First-principles data

0.15% Y-doped Cu with 160 nm grains and Σ5(310) GBs
functional: PBE with saddles
solute concentration in the grain interior: 0.078 at%
segregation energy E_seg: -2.04 eV
log₁₀(tf/h): 4.47

IrB3S3 (111) (Cmc21, #36)
functional: DFT (r2SCAN)
remark: may be polar
specific surface energy: 1.0 J/m2

MoC on 2.3 nm HfO2 and 0.4 nm SiO2, cap plane with 1 Sc, oxygen plane with 3 N, contact plane with 2 Re
functional: PBEsol interface line-up with HSE06 oxide band edges
effective metal work function: 4.65 eV

NiIn4 (Cmmm, #65)
functional: DFT (r2SCAN)
crystal density: 7.76 g cm⁻³
energy relative to the most stable decomposition products: 79 meV/atom
E_coh: 2.89 eV/atom
electronic DOS g(EF): 0.51 per eV per atom

ZrTeO4 (P21/c, #14)
functional: r2SCAN+rVV10
atomic volume: 13 Å³ per atom

TaC electrode on a bilayer dielectric of 2.5-nm-thick HfO2 and 0.5-nm-thick SiO2 with 3 carbon atom(s) in the oxygen plane
functional: DFT (PBE)
interfacial separation energy: 8.48 J/m2

Tb2Rh3Sn5 (Ibam, #72)
functional: DFT (PBEsol)
enthalpy of formation: -0.7 eV/atom

LaIrInSn2 (P4/nmm)
functional: DFT (r2SCAN)
atomic volume: 25 Å³ per atom